Simulation summary

formula; system; method; remark; result
monoclinic HfO₂; Se substituting for O, charge 0, on the O site with 3 Hf at 2.04 to 2.14 Å, atom: Hf with 6 O at 2.03 to 2.26 Å and 1 Se at 2.65 Å, 2.6 Å from the defect; PBEsol ΔSCF on r²SCAN geometries; "such values missed their lab check, which had only other elements; the frozen core may make Hf's shifts 10 to 20% too large"; Hf 4f core-level shift relative to the perfect crystal -0.07 eV
amorphous HfO₂/amorphous SiO₂ heterostructure; "Hf atom (bonded to 6 O at 2.06 to 2.29 Å; 0.0 Å from the defect's centre; 2.0 Å into the amorphous HfO2 from the interface) at a regular Hf atom (as a self-trapping site) (charge -1; spin moment 1 μB; 2.0 Å into the amorphous HfO2 from the interface) in a stack"; HSE06 ΔSCF; "atoms' shifts narrowly missed their lab check; one small model of the interface; the mean of any spin-split line; includes a wider rearrangement of the stack; the frozen core made Hf's shifts 21% too large in test molecules"; Hf 4f core-electron binding energy shift (ΔCEBE), zeroed at the interior average of the amorphous HfO₂ film without the defect -1.08 eV
amorphous HfO2 on amorphous Al2O3; "Hf atom (bonded to 1 H at 1.90 Å and 7 O at 2.00 to 2.73 Å; bonded to the added H; 1.1 Å into the amorphous HfO2 from the interface) at interstitial H (charge -1; 0.1 Å into the amorphous HfO2 from the interface) in a stack"; HSE06 ΔSCF; "atoms' shifts narrowly missed their lab check; one small model of the interface; includes a wider rearrangement of the stack; the frozen core made Hf's shifts 21% too large in test molecules"; Hf 4f binding energy shift with respect to the same atom without the defect -0.65 eV